Simulation summary

Formula; System; Method; Remark; Initial-state C 1s core-level shift ΔEB with respect to the perfect crystal for the atom at 6.0 Å from the defect centre [eV]; Initial-state C 1s core-level shift ΔEB with respect to the perfect crystal for the atom at 6.3 Å from the defect centre [eV]
4H-silicon carbide; Ga_Si-B_Si pair, 4H phase, q = 0, Si lattice site with 4 Si–C distances of 1.89–1.90 Å; DFT (r2SCAN); such values missed their lab check; 0.22; 0.19